Crystal	Symmetry	expt.	Method	Result
Tl3ScIn2Se6	I4/mcm	-	r2SCAN+rVV10	volume 27.8 Å^3/atom
TaScBC	Cmcm	-	r²SCAN	mass density 8.50 g/cm³; E_compound − E_competing phases 110 meV per atom; E_coh per atom 7.17 eV atom⁻¹; electronic DOS g(EF) 0.46 per eV per atom
MoP2S	P-1	-	r²SCAN	magnetic moment 0.00 μB per atom
Li17In21O40	Cm	-	r²SCAN	bulk modulus 110 GPa
CrSn2O12P2(101) surface	P-1	-	band alignment in G0W0 (on r2SCAN's bands)	ionization energy (G0W0) 10.72 eV; one-shot GW electron affinity at the most stable facet 5.66 eV
Pb2Mg31Zr15O64	Pm	-	HSE06	theoretical Eg 2.80 eV
BiSe	P-3m1	BiSe (hexagonal, P-3m1): density 8.4 g/cm³	r2SCAN+D4	mass density 7.94 g/cm³; E_compound − E_competing phases 63 meV per atom; electronic DOS g(EF) 0.31 per eV per atom
Ga15La8TlO36	Pm	-	r2SCANh	magnetic moment 0.00 μB per atom
HgW2Se2S2	P63/mmc	-	HSE06	theoretical smallest direct gap 0.96 eV; theoretical Eg (with SOC) 0.57 eV
Al2Ti4N3	P-3m1	-	r²SCAN	mass density 4.44 g/cm³; E_compound − E_competing phases 60 meV per atom; E_coh per atom 5.90 eV atom⁻¹; electronic DOS g(EF) 0.40 per eV per atom
WMg2Ca3Si2O12	I4_1/acd	-	r²SCAN	magnetic moment 0.00 μB per atom
Sc9B6N4H4	P3m1	-	r²SCAN	modulus of elasticity in shear 137 GPa; Young's modulus 316 GPa
CrNb15C16	Im-3m	-	r²SCAN	ΔHf -0.58 eV atom⁻¹
Au17Ag9Nd	Imm2	-	r²SCAN	ΔHf -0.10 eV atom⁻¹
MnZrGe(013) surface	Pnma	-	r²SCAN	electron work function 3.93 eV
NbCu6O8(100) surface	I422	-	r²SCAN	ΔE_H* (r2SCAN) -0.86 eV